First-principles data

We ran r2SCAN on Ni2CoAl3 (P4/mmm) (at the lattice parameters of Pt2CoAl3) and found that its elastic constant C33 is 98.69 GPa, its elastic constant C44 is 82.09 GPa, its Poisson's ratio (Hill average) is 0.235, its longitudinal speed of sound in a polycrystal is 5.693 km/s, its transverse speed of sound in a polycrystal is 3.350 km/s and its elastic Debye temperature is 466.3 K.

When CdZn4S2Se3 (Imm2) (-1% biaxial strain in the (100) plane) is calculated with r2SCAN, the hole mass (harmonic mean over directions) is 0.337 m_e, the energy relative to the unstrained cell is 1.731 meV/atom and the mean in-plane stress, positive in tension is -1.238 GPa.

When Pb2BiTaO6 (P4/mmm) is calculated with MACE-MPA-0 (machine-learned potential), the lowest optical phonon at the zone centre (negative if imaginary) is -248.4 cm⁻¹.

When AgAlGeS4 (I-4) is calculated with PET-OMAD-S+D3(BJ) (machine-learned potential), the formation energy is -0.65 eV per atom.

When AgAu3Ge (C2/c) (at the lattice parameters of AgAu3Sn) is calculated with HSE06, the calculated band gap is 0.00 eV.

When Ga3Al3N4As2 (P3m1) (on the lattice of Ga3Al3N4P2) is calculated with r2SCAN, the refractive index at 193 nm is 2.411 and the extinction coefficient at 193 nm is 2.126.

When BeHg2Te3 (Cmc21) is calculated with PBEsol, the hole mass (harmonic mean over directions) is 0.119 m_e, the shear modulus (Hill average) is 19.83 GPa, the Young's modulus (Hill average) is 52.17 GPa, the median energy of the optical transitions is 3.046 eV and the Poisson's ratio (Hill average) is 0.315.

When NaSbO3 (Cmcm) (uniaxially strained by -1% along [010]) is calculated with PBEsol, the hole mass (harmonic mean over directions) is 1.417 m_e, the energy relative to the unstrained cell is 1.096 meV/atom and the uniaxial stress, positive in tension is -2.798 GPa.

When FeCo7 (Pmmm) is calculated with LAK, the net magnetic moment is 1.95 μB per atom.

When Pd2Co3Pt2Ni (I-4m2) (biaxial ε∥ = +0.75%, (100) plane) is calculated with PBEsol, the calculated band gap is 0.00 eV.

When MnAlGe (Pmmn) (spins 90° spiral) is calculated with r2SCAN, the density of states within about 0.4 eV of the Fermi level is 0.498 states/eV per atom and the largest spin moment on one atom is 2.934 μB. Measurements on MnAlGe (Cu2Sb type, P4/nmm) find an ordered moment of 1.7 μB (for Mn, M(I) site).

We ran OFR2 on CaInAlSe4 (I-4) (biaxial ε∥ = +1%, (100) plane) and found that its energy relative to the unstrained cell is 0.613 meV/atom and its mean in-plane stress, positive in tension is 0.435 GPa.